First-principles data

[OFR2] SbSe4Te (C2/m), C2/m order (remark: doubtful: it includes the strain energy of another functional's geometry): ΔE vs. C2/c order = 0.724 meV atom⁻¹
[PBEsol] CsRbO2 (C2221), C2 order with 75% unlike pairs: ΔE vs. C2/c order = 0.689 meV atom⁻¹
[PET-OMAD-S (machine-learned potential)] ScTe4Y (C2): ΔE vs. C2/c order = -1.823 meV atom⁻¹
[HSE06] Pb3S2Te (C2/m), Immm order: ΔE vs. C2/c order = 4.727 meV atom⁻¹
[PBEsol] NaSbTe2 (Amm2), P1 order with 50% unlike pairs: ΔE vs. C2/c order = -10.95 meV atom⁻¹
[LDA] AgAu2Pd4 (C2/m) (remark: doubtful: it includes the strain energy of another functional's geometry): ΔE vs. C2/c order = -0.084 meV atom⁻¹
[r2SCAN] AlAu3NiPd3 (C222): ΔE vs. C2/c order = -9.905 meV atom⁻¹